Calculated properties

NbPt6Sn [P4/mmm] | r²SCAN+D3(BJ)-ATM | density of states within about 0.4 eV of the Fermi energy 0.570 states/eV per atom
Mg5Cu, (10-10) film, about 9 Å thick ({11-20} on the underlying hexagonal axes), with Zn for the outermost Mg | HSE06 | calculated band-gap energy 0.00 eV
La-Sc-Pd compound LaScPd2 [P4/mmm, #123], (1 1 0) surface plane, 4.8 Å slab | HSE06 (remark: doubtful: it includes the strain energy of another functional's geometry) | surface energy σ 0.81 J/m2
yttrium scandium boride YScB4 [P6/mmm, #191], Ca atom occupying an Y lattice site, 1 out of 9 | vdW-DF3-opt2 | ΔE_sub 1.28 eV
Mo-Ni-Rh compound Mo6NiRh [Pm-3, #200] | r2SCAN | bulk modulus B 271 GPa
hafnium zirconium niobium sulfide Hf2Zr2NbS10 [P3m1, #156], Se atom occupying a S lattice site (site 4 of 10), 1 out of 30 | r²SCAN+D3(BJ) | density of states within about 0.4 eV of the Fermi energy 0.201 states/eV per atom
francium silver sulfide FrAgS [Cmcm, #63], (0 1 0) surface plane, 13.7 Å slab | PBEsol | surface energy σ 0.22 J/m2
AgCuZnGeTe4 [I-4, #82], Au atom occupying an Ag lattice site, 1 out of 4 | optPBE-vdW | ΔE_sub 0.15 eV